First-principles data

Compound & Space group & System & Theory & Result & experiment \\
\hline
C15 CaAl₂ & Fd3̄m & - & DFT (r2SCAN) & density of states within about 0.2 eV of the Fermi energy 0.430 states/eV per atom; m.p. 1425 K & melting point 1079 °C (C15) \\
InGaCuO₄ & R3m & - & DFT (r2SCAN) & density of states within about 0.2 eV of the Fermi energy 0.115 states/eV per atom; spin polarization near the Fermi level -93.12 %; largest atomic spin magnetic moment 0.686 Bohr magnetons & - \\
TaMoS2Se2 & P3m1 & - & r²SCAN+rVV10 & density of states within about 0.2 eV of the Fermi energy 0.413 states/eV per atom & - \\
RuCoCl₆ & - & two-dimensional (2D) nanosheet & DFT-PBEsol & density of states within about 0.2 eV of the Fermi energy 0.808 states/eV per atom; spin polarization near the Fermi level -92.59 %; largest atomic spin magnetic moment 0.591 Bohr magnetons & - \\